- Ta7Mo(100) (space group I4/mmm, tetragonal), 6.9 Å film: HSE06 work function Φ 4.9 eV
- MgLa3O (space group Pm-3m), neutral Mg vacancy, 40-atom cell, from the pure elements: MACE-MPA-0 (machine-learned potential) E_f 1.6 eV
- Sc3Au2AlZn3 (space group Cm): r²SCAN-L electronic DOS in a window of about ±0.4 eV centered on the Fermi energy 0.594 states/eV per atom
- Ta2NbO6 (space group P42/mnm, tetragonal), neutral Ta vacancy (V_Ta), 36-atom cell, from the pure elements: HSE06 (remark: doubtful: it includes the strain energy of another functional's geometry) E_f 1.2 eV
- CaIrNi (space group C2/m), neutral Ca vacancy, 36-atom cell, from the pure elements: PET-MAD-S 1.6 (machine-learned potential) E_f 2.8 eV
- Sc3PdAg2 (space group P4/mmm, tetragonal): vdW-DF-C09 electronic DOS in a window of about ±0.2 eV centered on the Fermi energy 0.824 states/eV per atom
- ZrAuCu (space group P-6m2, hexagonal), Pd incorporated on the Au sublattice (Pd_Au), 11.1% Pd: HSE06 electronic DOS in a window of about ±0.4 eV centered on the Fermi energy 0.547 states/eV per atom
- Cs3RbLi4Si2O8 (space group P1): PBE0 theoretical energy gap 6.5 eV
- CrMnAl2(110) (space group P4mm, tetragonal), 8.2 Å film: HSE06 electronic DOS in a window of about ±0.2 eV centered on the Fermi energy 0.203 states/eV per atom
- NaTaBr6 (space group C2/m, monoclinic), 2D slab, 2 layers: HSE06+D3 (remark: doubtful) m_e* 1.55 m₀
- Fe2RhAu (space group I4/mmm, tetragonal): PBEsol E_form 0.1 eV atom⁻¹
- BeCdHgTe3 (space group Cm): r2SCAN m_e* 0.10 m₀
- In6Ga2Bi(110) (space group C2/m, monoclinic), 8.5 Å film: PBEsol work function Φ 3.8 eV
- AsNbO4 (space group P-1, triclinic), 2D slab, 1 layer: MS-B86bl E_vac − E_CBM 3.1 eV
- LiMnPO5 (space group P-1, triclinic), Si incorporated on the P sublattice (Si_P), 1 in 4: optPBE-vdW net spin magnetisation per cell 1 Bohr magnetons, maximum atom-resolved spin moment 2.502 Bohr magnetons
- Mg2RuH6 (space group Fm-3m), (111) surface, 11.4 Å film: vdW-DF-C09 E_vac − E_CBM 2.2 eV
- MnZnF4 (space group Pnc2, orthorhombic), neutral F vacancy (V_F) (next to 1 Mn and 2 Zn), 24-atom cell: HSE06 (remark: not the ground state) theoretical largest energy gap near the Fermi level 1.265 eV, theoretical gap between the highest occupied and lowest unoccupied levels 1.092 eV, net spin magnetisation per cell 19 Bohr magnetons, maximum atom-resolved spin moment 4.455 Bohr magnetons
- YCu6Ge2 (space group P4/mmm, tetragonal), Pb incorporated on the Ge sublattice (Pb_Ge), 1 in 8: HSE06 substitution energy 1.5 eV
- KNaLiRhH6 (space group F-43m, cubic): PET-OMAD-S (machine-learned potential) isotropic aggregate V_S 2.980 km s⁻¹, elastic-constant Debye temperature T_D 446.1 K
- LaIrSbO6(11-20) (space group P312, trigonal), 7.9 Å film: r2SCAN theoretical energy gap 0.0 eV
- InAl8 (space group I4/mmm), (001) surface, 4.0 Å film: r2SCAN average nearest-neighbour interatomic distance 2.793 Å, film thickness measured between the outermost atomic centers 3.813 Å, shortest nearest-neighbor distance 2.750 Å
- Hf2SSe3, neutral Se vacancy (site 2 of 3) in a sheet, 36-atom cell, from the pure elements: PBEsol (remark: doubtful) E_f 2.9 eV
- Sr2CuF6 (space group Cmce, orthorhombic), Al incorporated on the Cu sublattice (Al_Cu), 1 in 4: r2SCAN theoretical largest energy gap near the Fermi level 2.809 eV, theoretical gap between the highest occupied and lowest unoccupied levels 0.025 eV
- GaB2NAs2 (space group P3m1, trigonal), neutral B-on-Ga antisite (B_Ga), 54-atom cell: HSE06 theoretical largest energy gap near the Fermi level 0.630 eV, theoretical gap between the highest occupied and lowest unoccupied levels 0.630 eV